DFT results

DFT (LDA) gives a (110)-oriented surface of tetragonal Zn2Fe (I4/mmm) (3.6 Å thick) (remark: doubtful: it includes the strain energy of another functional's geometry) a surface energy of 2.19 J/m². DFT-r2SCAN gives VHfNbC3 (P3m1) a density of states within about 0.2 eV of the Fermi level of 0.276 states/eV per atom.